First-principles data

Compound, Symmetry, Case, Theory, Result
orthorhombic CoPd5Ge3, "Amm2, no. 38", non-spin-polarized, r²SCAN, E_f -0.3 eV atom⁻¹
trigonal Hf3TaFe8, "P3m1, no. 156", -, r²SCAN, magnetic moment 1.3 Bohr magnetons per atom
W2CrCu3, Pma2, -, r²SCAN, maximum local moment m_max 2.99 μB; μ0M 0.00 T; abs(P(EF)) 0.00 %
orthorhombic MgNb2N4, "Ima2, no. 46", -, r²SCAN, magnetic moment 0.0 Bohr magnetons per atom